pristine (0001) facet of α-phase Al2O3, O atom (bonded to C, and to Al of the surface; accepting an H bond from O) of intact adsorbed acetylacetone (enol), 0.73 nm⁻² coverage by r2SCAN on r2SCAN+rVV10 geometries (remark: at best metastable, as a reacted form is lower; less sure, as electrons probably drifted into a level that the hole pulls down) → net Bader charge of the core-ionized oxygen atom, core-hole charge included -0.78 e, adsorbate's uptake of Bader electrons in response to core ionisation (overstates the charge transfer) 0.23
hydroxyl-covered monoclinic HfO2(-111) with OH densities of 2.3 nm⁻² (terminal) and 2.3 nm⁻² (bridging), surface O atom (bonded to H and Hf, and to Mo of the adsorbate; accepting an H bond from O; 0.1 Å above the adsorbate-free surface's top heavy atom) beside intact adsorbed MoO2Cl2, 0.76 nm⁻² coverage by r2SCAN on r2SCAN+rVV10 geometries → initial-state Bader charge of O (no core hole) -1.30 e, net Bader charge of the core-ionized oxygen atom, core-hole charge included -0.82 e
(101) surface of α-cristobalite SiO2 with a single-silanol density of 4.9 nm⁻², O atom (in C4H12NO3Si; bonded to 2 O) of the adsorbed product of the step O-SiMe2(NMe2)* + O3 → O-SiMe2(NMeCH2-OOOH)* (earlier: SiMe2(NMe2)2 binds at O-H and loses NMe2 as HNMe2), 0.61 nm⁻² coverage by r2SCAN on r2SCAN+rVV10 geometries (remark: the product may have lower forms) → initial-state Bader charge of O (no core hole) -0.06 e